Calculated properties

[r²SCAN] Pd5Au2Sn (No. 139): energy of formation = -0.3 eV per atom
[r²SCAN] Ti5NbC3 (C2/m): energy of formation = -0.7 eV per atom
[r²SCAN] CaPdBi (No. 62), (101) slab: work function = 3.2 eV
[AMSET (on r2SCAN's bands)] CdAlAsSe (No. 31), light: lamp, lifetime: 1, gap: HSE06, bands: semilocal: mobility of electrons in the cell = 563.2 cm²/(V s), mobility of holes in the cell = 74.0 cm²/(V s)
[r²SCAN] Rh2MnSb (I4/mmm), (213) surface: work function = 4.2 eV
[r²SCAN] Mn5Ge3 (No. 193): net moment = 1.9 μB per atom [observed: saturation moment per atom 1.56 μB (D8_8, 0 K)]
[r²SCAN] Fe3Pt (P-6m2): energy of formation = 0.0 eV per atom
[r²SCAN] V5Al2C3 (No. 166): bulk modulus = 200 GPa
[r2SCAN+rVV10] calcite-type InBO3 (R-3c): shear modulus = 78 GPa, Young's modulus = 205 GPa
[r2SCAN+rVV10] HfTe4 (No. 124): shear modulus = 25 GPa, Young's modulus = 60 GPa
[spin-polarised G0W0 from HSE06] CaV3O5 (No. 11): margin from the conduction edge up to the lowest empty d level by G0W0 from HSE06 = 0.00 eV
[r²SCAN] Th3GeSi (No. 65), (120) slab: work function = 3.4 eV